compound  symmetry  system  theory  remark  result
Cu6AuO8  Immm  (011) surface  PET-MAD, on structures that it relaxed and DFT didn't  on the first side of (011), O next to Cu, H to O  MLIP activation barrier E_a for dissociation of adsorbed H₂O at MLIP-optimized geometries 0.30 eV; energy of the H₂O dissociation transition state, optimised and evaluated with a machine-learned interatomic potential -0.76 eV; MLIP energy of adjacent coadsorbed H₂O fragments (MLIP-relaxed structures) -1.20 eV
Mg₂Pt₅  Ibam  (130) surface  PET-MAD, on structures that it relaxed and DFT didn't  on (130), O next to Mg, H to Pt  MLIP activation barrier E_a for dissociation of adsorbed H₂O at MLIP-optimized geometries 0.60 eV; energy of the H₂O dissociation transition state, optimised and evaluated with a machine-learned interatomic potential -0.40 eV
CaCu₄Au₃O₁₂  Im3̄  (110) surface  PET-MAD, on structures that it relaxed and DFT didn't  on the first side of (110), O next to Au, H to O  MLIP activation barrier E_a for dissociation of adsorbed H₂O at MLIP-optimized geometries 0.03 eV; energy of the H₂O dissociation transition state, optimised and evaluated with a machine-learned interatomic potential -0.99 eV; MLIP energy of adjacent coadsorbed H₂O fragments (MLIP-relaxed structures) -1.03 eV
Ni₁₂Ge₄BTe₇  R3m  (0001) surface  PET-MAD, on structures that it relaxed and DFT didn't  on the first side of (0001), O next to B, H to Ni  MLIP activation barrier E_a for dissociation of adsorbed H₂O at MLIP-optimized geometries 0.11 eV; energy of the H₂O dissociation transition state, optimised and evaluated with a machine-learned interatomic potential -0.51 eV; MLIP energy of adjacent coadsorbed H₂O fragments (MLIP-relaxed structures) -1.19 eV